Simulation summary

Task: estimate the DFT (LDA) result for Cu3Al (Pmmm).
Answer: D(E) averaged from about 0.2 eV below to about 0.2 eV above EF 0.276 states/eV per atom and mean carrier speed at the Fermi energy 10.42 10⁵ m/s

Task: estimate the PBE0 result for Mg2Cd2TeSe3 (No. 160) (keeping the Mg2Zn2TeSe3 lattice).
Answer: theoretical band gap Eg 2.7 eV